Calculated properties

formula	symmetry	system	theory	isotropic ¹¹B hyperfine coupling constant [MHz]	axial part b of the boron-11 hyperfine tensor (where A∥ = a + 2b) [MHz]	¹¹B quadrupolar coupling constant C_Q [MHz]	∫(ρ↑ − ρ↓) dV over the atom's Voronoi cell [electrons]
h-BN	P63/mmc	N–Al complex (N_B–Al_B), at the measured lattice, charge +1, spin 1/2, about C1 symmetry, nucleus: B with 3 N at 1.43 to 1.48 Å, 2.47 Å from the atom with the most spin	PBEsol on HSE06 geometries	-2.72	0.64	3.15	0.013